First-principles data

TiVO$_{4}$ in P2$_{1}$/c, #14, (001) biaxial strain, ε = -0.5% / PET-OMat-S (machine-learned potential) / atomic volume 10.4 Å³/atom
Pt$_{3}$Zn$_{3}$SiSn in Amm2, #38 / PET-OMAD-S (machine-learned potential) (remark: without LO-TO splitting) / highest Γ-point phonon frequency 302 1/cm
ZrS$_{2}$ in P$\bar{3}$m1, #164 / GW (G₀W₀@LDA) / computed direct band gap 2.426 eV
CoNiCuAl$_{3}$ in Cmcm, #63, pressure: 9 GPa / r2SCAN meta-GGA / a-axis length 4.064 Å / unit-cell parameter b 8.316 Å / c-axis length 8.217 Å / ρ 6.269 g/cm^3 / mean nearest-neighbor separation 2.398 Å / minimum first-shell coordination distance d$_{min}$ of Co 2.377 Å
InGa$_{3}$S$_{4}$ in P3m1, #156 / r²SCAN+D3(BJ) / computed direct band gap 1.796 eV
NiZnAl$_{2}$ in P2$_{1}$/m, #11, (010) biaxial strain, ε = -2% / PET-OMat-S (machine-learned potential) / energy relative to the unstrained structure 6.341 meV per atom / mean in-plane normal stress in the tension-positive convention -3.493 GPa
Ca$_{2}$In$_{3}$As$_{3}$ in P4mm, #99, -0.5% [110] uniaxial strain / DFT (PBEsol) / computed bandgap energy 0.00 eV
ScAlN$_{2}$ in C2/m, #12, +1.6% biaxial strain parallel to (010), zero out-of-plane strain / vdW-DF-cx / orientationally averaged effective hole mass (harmonic average) 0.419 m₀
antiperovskite Sc$_{3}$AlN / DFT (PBEsol) / N(E) within ~0.2 eV of E$_{F}$ 0.435 states/eV per atom
TaSbCl in P3m1, #156 / vdW-DF-cx / atomic volume 21.9 Å³/atom
AgI in F-43m, +3% biaxial strain in the (001) plane / r2SCAN meta-GGA / wavenumber of the lowest-lying optical phonon at the Brillouin zone centre (negative if imaginary) 87.16 1/cm / mean high-frequency relative permittivity 4.628 / isotropically averaged refractive index n(λ → ∞) 2.151 [experimental value: unstrained AgI (miersite, F-43m): refractive index 2.2 (at 589 nm); unstrained AgI (zincblende, F-43m): electronic permittivity 4.9]
Ge3Si3N8 in Cc / DFT (PBEsol) / atomic volume 11.5 Å³/atom